formula  symmetry  method  result
CoTi3S6  No. 148  r2SCAN  energy of formation -1.41 eV per atom
Rb2Tl2Al3F13  No. 10  r2SCAN+rVV10  calculated band gap 5.18 eV
KZn2As4  No. 139  r2SCAN  density 4.47 g/cm³; cohesive energy 2.41 eV/atom; states at Fermi level 0.29 per eV per atom
Sc7As9  No. 139  a learned potential, on a structure that the potential relaxed and DFT didn't  volume by a learned potential, on a structure that it relaxed and DFT didn't 19.76 Å³ per atom; formation energy by a learned potential, on a structure that it relaxed and DFT didn't -1.223 eV per atom; energy above rivals by a learned potential, on a structure that it relaxed and DFT didn't 112 meV per atom